Simulation summary

| formula | symmetry | case | theory | remark | electric quadrupole interaction constant eQV_zz/h of O-17 [MHz] |
|---|---|---|---|---|---|
| α-quartz silicon dioxide | - | arsenic-fluorine pair (As(Si)–F(i)), charge -1, spin 1/2, about C1 symmetry, nucleus: O with 1 Si at 1.59 Å and 1 As at 1.85 Å, 1.85 Å from the atom with the most spin | r2SCAN on HSE06 geometries | this charge is never the stable one; the sign means little, as η is near 1 | -5.33 |
| polar orthorhombic hafnia | Pca21 | oxygen vacancy (VO), charge +1, spin 1/2, on the O site with 3 Hf at a mean 2.10 Å, about C1 symmetry, nucleus: O with 4 Hf at 2.09 to 2.34 Å, 4.49 Å from the atom with the most spin | DD-PBE0 on HSE06 geometries | the electron may be partly the host's own; the sign means little, as η is near 1 | 0.96 |